aqueous WO2(OH)-OWO2OH + OH⁻ reaction (W–O cleavage, WO3 cluster model), 1 further explicit water, etchant at 1 mol/L, hydrolysis by LC-ωPBE-D3(BJ)/SMD//B3LYP-D4 (remark: this method missed its lab check; the metal has fewer neighbors than in many solids, so may react far more easily than its film; the metal may hold too few waters; with so few waters the separated reactants lie too high, so the etchant seems too reactive; ωB97M-V's barriers on metals are below measured ones; forms with a further bridge, which can be much lower, were left out) -> ΔG‡(25 °C, largest rise from reactants or any earlier minimum) 9.3 kJ/mol, lg(k/s⁻¹) per bond from Eyring theory at 25 °C and c(etchant) = 1 mol/L 11.2
aqueous cleavage of the Ge-Ge bond of Ge(GeH3)(OH)2-GeH3 (a cluster model of germanium) by acid hydrolysis with H3O⁺, 3 further explicit waters, etchant at 1 mol/L, direct path with no adduct by r2SCAN-D4/SMD//B3LYP-D4 (remark: this method missed its lab check; probably too high, as the hydronium must stay beside the bond; ωB97M-V's barriers for Ge and SiGe are far above those from measured etch rates) -> ΔG‡(25 °C, largest rise from reactants or any earlier minimum) 166.2 kJ/mol, lg(k/s⁻¹) per bond from Eyring theory at 25 °C and c(etchant) = 1 mol/L -16.3
the aqueous oxidation of the Si-Ge bond of Si(GeH3)(OH)2-GeH3 (a cluster model of SiGe) by peracetic acid, 3 further explicit waters, etchant at 1 mol/L, multistep oxidation by ωB97M-V/C-PCM//B3LYP-D4 (remark: this method missed its lab check; ωB97M-V's barriers for Ge and SiGe are far above those from measured etch rates) -> ΔG‡(25 °C, largest rise from reactants or any earlier minimum) 85.2 kJ/mol, lg(k/s⁻¹) per bond from Eyring theory at 25 °C and c(etchant) = 1 mol/L -2.1
aqueous Si(OSiH3)(OH)2-OH + HF2⁻ reaction (Si–O cleavage, SiO2 cluster model), 3 further explicit waters, etchant at 1 mol/L, associative path by ωB97M-V/C-PCM//B3LYP-D4 (remark: this method missed its lab check) -> ΔG‡(25 °C, largest rise from reactants or any earlier minimum) 47.9 kJ/mol, lg(k/s⁻¹) per bond from Eyring theory at 25 °C and c(etchant) = 1 mol/L 4.4
Ge–H bond-breaking reaction of Ge(SiH3)(OH)2–H, a cluster model for SiGe, with OH⁻(aq), 3 further explicit waters, etchant at 1 mol/L, associative path by DLPNO-CCSD(T)/CBS//B3LYP-D4 plus ωB97M-V/SMD solvation (remark: this method missed its lab check; ωB97M-V's barriers for Ge and SiGe are far above those from measured etch rates) -> ΔG‡(25 °C, largest rise from reactants or any earlier minimum) 98.3 kJ/mol, lg(k/s⁻¹) per bond from Eyring theory at 25 °C and c(etchant) = 1 mol/L -4.4
cleavage of the Si–O bond in the Sn silicate model cluster Si(OH)3-OSn(OH)3 by aqueous H3PO4, 3 further explicit waters, etchant at 1 mol/L, an alternative to the lowest path found, associative path by r2SCAN-D4/SMD//B3LYP-D4 (remark: this method missed its lab check; the metal has fewer neighbors than in many solids, so may react far more easily than its film; the metal may hold too few waters; forms with a further bridge, which can be much lower, were left out) -> ΔG‡(25 °C, largest rise from reactants or any earlier minimum) 54.4 kJ/mol
the aqueous cleavage of the Sn-O bond of Sn(CH3)(OH)2-OSn(OH)2CH3 (a cluster model of a tin-oxo resist) by HCl, 3 further explicit waters, etchant at 1 mol/L, its parts already together, a path on which the metal first binds the new group by ωB97M-V/C-PCM//B3LYP-D4 (remark: this method missed its lab check; the metal has fewer neighbors than in many solids, so may react far more easily than its film; the metal may hold too few waters; ωB97M-V's barriers on metals are below measured ones; forms with a further bridge, which can be much lower, were left out) -> ΔG‡(25 °C, largest rise from reactants or any earlier minimum) 35.2 kJ/mol, log10 of the pseudo-first-order Eyring rate constant per bond in s⁻¹ at 25 °C and 1 mol/L preassociated etchant 6.6
the aqueous cleavage of the Si-O bond of SiF3-OSi(NH2)3 (a cluster model of silicon oxynitride) by HF2⁻, 3 further explicit waters, etchant at 1 mol/L, associative path by ωB97M-V/SMD//B3LYP-D4 (remark: this method missed its lab check) -> ΔG‡(25 °C, largest rise from reactants or any earlier minimum) 58.2 kJ/mol, lg(k/s⁻¹) per bond from Eyring theory at 25 °C and c(etchant) = 1 mol/L 2.6
aqueous cleavage of the Si-O bond of Si(OSi(OH)3)(OH)2-OSi(OH)3 (a cluster model of SiO2) by HF2⁻, 3 further explicit waters, etchant at 1 mol/L, an alternative to the lowest path found, associative path by ωB97M-V/SMD//B3LYP-D4 (remark: this method missed its lab check) -> ΔG‡(25 °C, largest rise from reactants or any earlier minimum) 42.6 kJ/mol
the aqueous cleavage of the Al-O bond of Al(OH)2(H2O)-OAl(OH)2(H2O) (a cluster model of Al2O3) by oxalic acid, 3 further explicit waters, etchant at 1 mol/L, a path on which the metal first binds the new group by ωB97M-V/C-PCM//B3LYP-D4 (remark: this method missed its lab check; the metal has fewer neighbors than in many solids, so may react far more easily than its film; the metal may hold too few waters; ωB97M-V's barriers on metals are below measured ones; forms with a further bridge, which can be much lower, were left out) -> ΔG‡(25 °C, largest rise from reactants or any earlier minimum) 85.4 kJ/mol, lg(k/s⁻¹) per bond from Eyring theory at 25 °C and c(etchant) = 1 mol/L -2.2
aqueous Si(OSiH3)(OH)2-OSiH3 + HF2⁻ reaction (Si–O cleavage, SiO2 cluster model), 3 further explicit waters, etchant at 1 mol/L, associative path by r2SCAN-D4/SMD//B3LYP-D4 (remark: this method missed its lab check) -> ΔG‡(25 °C, largest rise from reactants or any earlier minimum) 37.2 kJ/mol, lg(k/s⁻¹) per bond from Eyring theory at 25 °C and c(etchant) = 1 mol/L 6.3
aqueous cleavage of the Si-Si bond of SiH(OSiH3)2-SiH3 (a cluster model of silicon's native oxide) by water, 3 further explicit waters, in pure water, an alternative to the lowest path found, associative path by r2SCAN-D4/SMD//B3LYP-D4 (remark: this method missed its lab check) -> ΔG‡(25 °C, largest rise from reactants or any earlier minimum) 94.8 kJ/mol
Si-N cleavage reaction in silicon nitride wet etching by aqueous HF2⁻ (model cluster Si(NH2)2(OH)-NH2), 3 further explicit waters, etchant at 1 mol/L, associative path by LC-ωPBE-D3(BJ)/SMD//B3LYP-D4 (remark: this method missed its lab check; ωB97M-V's Si-N barriers are far below those from measured etch rates) -> ΔG‡(25 °C, largest rise from reactants or any earlier minimum) 35.7 kJ/mol, lg(k/s⁻¹) per bond from Eyring theory at 25 °C and c(etchant) = 1 mol/L 6.5
aqueous oxidation of the Si-Si bond of Si(SiH3)(PH2)(OH)-SiH3 (a cluster model of silicon with phosphorus) by peracetic acid, 3 further explicit waters, etchant at 1 mol/L, multistep oxidation by ωB97M-V/C-PCM//B3LYP-D4 (remark: this method missed its lab check) -> ΔG‡(25 °C, largest rise from reactants or any earlier minimum) 96.9 kJ/mol, lg(k/s⁻¹) per bond from Eyring theory at 25 °C and c(etchant) = 1 mol/L -4.2
aqueous cleavage of the Si-O bond of Si(OSi(OH)3)2F-OSi(OH)3 (a cluster model of SiO2) by HF, 3 further explicit waters, etchant at 1 mol/L, associative path by PBE0-D3(BJ)/SMD//B3LYP-D4 (remark: this method missed its lab check) -> ΔG‡(25 °C, largest rise from reactants or any earlier minimum) 53.5 kJ/mol, lg(k/s⁻¹) per bond from Eyring theory at 25 °C and c(etchant) = 1 mol/L 3.4
aqueous cleavage of the Si-Si bond of SiH(OSiH3)(SiH3)-SiH3 (a cluster model of silicon's native oxide) by water, 3 further explicit waters, in pure water, an alternative to the lowest path found, associative path by PBE0-D3(BJ)/SMD//B3LYP-D4 (remark: this method missed its lab check) -> ΔG‡(25 °C, largest rise from reactants or any earlier minimum) 106.4 kJ/mol
the aqueous cleavage of the Si-N bond of Si(NH2)2-NH in the ring Si(NH2)2NH(SiH2NH)3 (a cluster model of silicon nitride) by HF, 3 further explicit waters, etchant at 1 mol/L, an alternative to the lowest path found, associative path by ωB97M-V/SMD//B3LYP-D4 (remark: this method missed its lab check; ωB97M-V's Si-N barriers are far below those from measured etch rates) -> ΔG‡(25 °C, largest rise from reactants or any earlier minimum) 68.4 kJ/mol
P–O bond cleavage in PO(OH)2-OSi(OH)3 (a cluster model of phosphosilicate glass) by H3PO4 in aqueous solution, 3 further explicit waters, etchant at 1 mol/L, direct path with no adduct by LC-ωPBE-D3(BJ)/SMD//B3LYP-D4 (remark: this method missed its lab check) -> ΔG‡(25 °C, largest rise from reactants or any earlier minimum) 159.3 kJ/mol, lg(k/s⁻¹) per bond from Eyring theory at 25 °C and c(etchant) = 1 mol/L -15.1
aqueous-phase Si–N bond breaking by H3PO4 in silicon nitride modeled by the Si(NH2)3-NH2 cluster, 3 further explicit waters, etchant at 1 mol/L, an alternative to the lowest path found, associative path by r2SCAN-D4/SMD//B3LYP-D4 (remark: this method missed its lab check; ωB97M-V's Si-N barriers are far below those from measured etch rates) -> ΔG‡(25 °C, largest rise from reactants or any earlier minimum) 45.7 kJ/mol
cleavage of the Ge-O bond in the Ge model cluster Ge(GeH3)3-OH by aqueous HF, 3 further explicit waters, etchant at 1 mol/L, direct path with no adduct by r2SCAN-D4/SMD//B3LYP-D4 (remark: this method missed its lab check) -> ΔG‡(25 °C, largest rise from reactants or any earlier minimum) 65.4 kJ/mol, lg(k/s⁻¹) per bond from Eyring theory at 25 °C and c(etchant) = 1 mol/L 1.3
the aqueous cleavage of the Ge-O bond of GeH3-OH by H3PO4, 3 further explicit waters, etchant at 1 mol/L, associative path by LC-ωPBE-D3(BJ)/SMD//B3LYP-D4 (remark: this method missed its lab check) -> ΔG‡(25 °C, largest rise from reactants or any earlier minimum) 53.5 kJ/mol, lg(k/s⁻¹) per bond from Eyring theory at 25 °C and c(etchant) = 1 mol/L 3.4
Si–N bond cleavage by HF together with H3O⁺ in the silicon nitride cluster model Si(NH2)3-NHSiH3 in aqueous solution, 3 further explicit waters, etchant at 1 mol/L, its parts already together, associative path by ωB97M-V/SMD//B3LYP-D4 (remark: this method missed its lab check; probably overstates the barrier, as another protonated group would leave first; another path, with a much lower barrier, may be taken instead; ωB97M-V's Si-N barriers are far below those from measured etch rates) -> ΔG‡(25 °C, largest rise from reactants or any earlier minimum) 55.9 kJ/mol, log10 of the pseudo-first-order Eyring rate constant per bond in s⁻¹ at 25 °C and 1 mol/L preassociated etchant 3.0
Ge-Ge bond cleavage by aqueous HF in the Ge(SiH3)2(OH)-GeH3 cluster model of SiGe, 3 further explicit waters, etchant at 1 mol/L, an alternative to the lowest path found, direct path with no adduct by r2SCAN-D4/SMD//B3LYP-D4 (remark: this method missed its lab check; ωB97M-V's barriers for Ge and SiGe are far above those from measured etch rates) -> ΔG‡(25 °C, largest rise from reactants or any earlier minimum) 135.1 kJ/mol
hydrolytic cleavage of the silicon–oxygen bond of the SiO2 model compound Si(OSiH3)F2-OSiH3 by H2O in an aqueous medium, 3 further explicit waters, in pure water, associative path by DLPNO-CCSD(T)/CBS//B3LYP-D4 plus ωB97M-V/SMD solvation (remark: this method missed its lab check) -> ΔG‡(25 °C, largest rise from reactants or any earlier minimum) 56.7 kJ/mol, log10 of the per-bond transition state theory rate in s⁻¹ at 25 °C in pure H2O 2.9